Simulation summary

[HISS] near-interface Ge dangling bond with three Ge back-bonds at GeO2/Ge(001), 0.9 Å into the Ge from interface 1, total charge 0, reaction: Ge-H + HCl → Ge-Cl + H2 (remark: one path at one site in one model; not checked against measurements): initial-state energy relative to the isolated neutral passivated site and gas-phase HCl = 0.40 eV, transition-state energy ETS referenced to the isolated neutral passivated dangling bond and HCl(g) = 2.29 eV, FS energy vs. lone neutral passivated center and HCl(g) = 1.01 eV, ΔE(∞), reactants and products each at infinite separation = 0.28 eV